First-principles data

[PBEsol] cubic Pu₄Tc₇Ge₆ (space group Im-3m): maximum local moment m_max = 4.03 μ_B, saturation magnetization = 0.53 T, unsigned degree of spin polarisation at EF = 27 %, min(E_non-FM) − EFM = 129 meV per magnetic atom
[r²SCAN] Ti3Cr2Si3 (space group P63/mcm): maximum local moment m_max = 1.24 μ_B, saturation magnetization = 0.00 T, unsigned degree of spin polarisation at EF = 0.00 %, min(E_non-FM) − EFM = -21 meV per magnetic atom
[r²SCAN] Sc2TaC3 (space group P-3m1) (remark: the magnetic order is undecided): maximum local moment m_max = 0.17 μ_B, saturation magnetization = 0.04 T, unsigned degree of spin polarisation at EF = 5 %, min(E_non-FM) − EFM = 2 meV per magnetic atom
[r²SCAN+U] SnNb7V7SiO32 (space group P1) (remark: the magnetic order is undecided): maximum local moment m_max = 1.47 μ_B, saturation magnetization = 0.00 T, min(E_non-FM) − EFM = -10 meV per magnetic atom
[r²SCAN+U] rhombohedral LiZn₇Ni₇AlO₁₆ (space group R3m): maximum local moment m_max = 1.68 μ_B, saturation magnetization = 0.08 T, min(E_non-FM) − EFM = -6 meV per magnetic atom
[r²SCAN+rVV10] Pt2NiAl (space group P4/mmm): maximum local moment m_max = 0.68 μ_B, saturation magnetization = 0.18 T, unsigned degree of spin polarisation at EF = 52 %, min(E_non-FM) − EFM = 14 meV per magnetic atom
[r²SCAN] Ti4VN5 (space group Immm): maximum local moment m_max = 1.46 μ_B, saturation magnetization = 0.00 T, unsigned degree of spin polarisation at EF = 0.00 %, min(E_non-FM) − EFM = -116 meV per magnetic atom
[r²SCAN] tetragonal KMn₂N₂ (space group I4/mmm) (remark: the magnetic order is undecided): maximum local moment m_max = 3.04 μ_B, saturation magnetization = 0.00 T, unsigned degree of spin polarisation at EF = 0.00 %, min(E_non-FM) − EFM = -281 meV per magnetic atom
[r²SCAN] cubic FeCoSi₂ (space group Fm-3m): maximum local moment m_max = 0.89 μ_B, saturation magnetization = 0.34 T, unsigned degree of spin polarisation at EF = 68 %, min(E_non-FM) − EFM = 16 meV per magnetic atom
[r²SCAN+U] GdFe15InSi15O48 (space group P1): maximum local moment m_max = 6.85 μ_B, saturation magnetization = 0.35 T, min(E_non-FM) − EFM = -4 meV per magnetic atom
[r²SCAN] rhombohedral RuBO₃ (space group R-3c): maximum local moment m_max = 0.59 μ_B, saturation magnetization = 0.00 T, min(E_non-FM) − EFM = -11 meV per magnetic atom
[r²SCAN+U] Cu3Al4O8 (space group P-1): maximum local moment m_max = 0.70 μ_B, saturation magnetization = 0.00 T, min(E_non-FM) − EFM = -0.9 meV per magnetic atom